DFT results

Compound & Space group & System & Method & Direction-averaged surface stress (tensile positive) [N/m] \\
\hline
(111)-oriented GdB$_{6}$ surface & #221 & outermost layer 3 B, subsurface Gd & r2SCAN & 0.9 \\
(001)-oriented EuAu$_{2}$Si$_{2}$ surface & #139 & outermost layer half a layer of Au, subsurface Si & r2SCAN & -0.6 \\
(310)-oriented Al$_{12}$Si surface & #204 & outermost layer Al, subsurface 2 Al, Al and 2 Al & r2SCAN & 1.3 \\
(10$\bar{1}$0)-oriented La$_{3}$CuSnS$_{7}$ surface & #173 & outermost layer S, subsurface S and La & r2SCAN & 1.0 \\
(210)-oriented rock-salt YN surface & #225 & outermost layer YN, subsurface YN & r2SCAN & 0.6 \\
VCoP & Pnma & (100) surface, ending in V over Co & r2SCAN & 0.0 \\
A15 V3Si & Pm-3n & (111) surface, ending in half a plane of V over Si & r2SCAN & 1.1 \\
SrSc2S4 & Pnma & (001) surface, ending in S over Sr & r2SCAN & 0.2 \\
(110)-oriented Sc$_{3}$Ge$_{7}$ surface & #65 & outermost layer half a layer of Ge, subsurface Ge and Sc & r2SCAN & 1.6 \\
(010)-oriented SrNi$_{2}$P$_{4}$ surface & #70 & outermost layer 2 P, subsurface SrNi$_{2}$ & r2SCAN & 0.6 \\
(0001)-oriented GaGeO$_{3}$ surface & #162 & outermost layer Ge, subsurface 3 O & r2SCAN & -0.6 \\
(010)-oriented M-type GdTaO$_{4}$ surface & - & outermost layer 2 O, subsurface Gd & r2SCAN & 1.1 \\
(111)-oriented Sr$_{2}$CaSnTe$_{4}$ surface & #10 & outermost layer Sr$_{2}$CaSnTe$_{4}$, subsurface Sr$_{2}$CaSnTe$_{4}$ & r2SCAN+rVV10 & 0.5 \\
(10$\bar{1}$0)-oriented Nb$_{2}$C surface & #164 & outermost layer Nb, subsurface C & r2SCAN & 2.9 \\
(0001)-oriented 3R-AgNiO$_{2}$ surface & #166 & outermost layer half a layer of Ag, subsurface O & r2SCAN & 1.4 \\
ZrPtZn5 & P4/mmm & (100) surface, ending in half a plane of Zn over ZrPtZn2 & r2SCAN & -0.9 \\
wurtzite ZnTe & P63mc & (10-10) surface, ending in ZnTe over ZnTe & r2SCAN+rVV10 & 0.2 \\
In3CrF6 & R-3 & (11-20) surface, ending in In over In, 4 F, In and F & r2SCAN+U & 0.1 \\
rock-salt HgTe & Fm-3m & (100) surface, ending in HgTe over HgTe & r2SCAN+rVV10 & 1.2 \\
(110)-oriented Ca$_{2}$NiN$_{2}$ surface & #139 & outermost layer Ca$_{2}$NiN$_{2}$, subsurface Ca$_{2}$NiN$_{2}$ & r2SCAN & 1.4 \\
Sr2SnGe & P21/m & (100) surface, ending in Sn over Sr & r2SCAN & 0.2 \\
(110)-oriented DyCr$_{4}$Al$_{8}$ surface & #139 & outermost layer half a layer of Cr, subsurface 2 Al & r2SCAN & 1.3 \\
(20$\bar{1}$)-oriented Sr$_{2}$Mg$_{3}$Cu$_{2}$ surface & #12 & outermost layer half a layer of Sr, subsurface Mg & r2SCAN & 0.8 \\
YCu2Ge2 & I4/mmm & (001) surface, ending in half a plane of Y over Ge & r2SCAN & 0.6 \\